amorphous phase of InGaZnO₄ (270 K/ps quench), O atom (bonded to 3 Ga and 1 Zn; 3.33 Å from the defect) at an O vacancy (charge 0; the missing O was bonded to 1 In and 3 Zn; nearest metals In at 1.4 Å, Zn at 1.7 Å, Zn at 2.1 Å, Zn at 2.4 Å and Ga at 3.7 Å) by DFT-r2SCAN (remark: such values missed their lab check; a learned potential made the glass) -> ¹⁷O quadrupole coupling constant (C_Q) -3.03 MHz, η_Q 0.47